compound; theory; remark; reaction barrier referenced to the separately adsorbed reactants [eV]
elementary step Hf(NH)I₃* + H* → Hf(NH)I₂* + HI* on Hf/N-terminated HfN(100); rev-vdW-DF2; "this method missed its lab check; freeing the products takes more than this barrier; a reactant or product has no intact minimum"; 2.93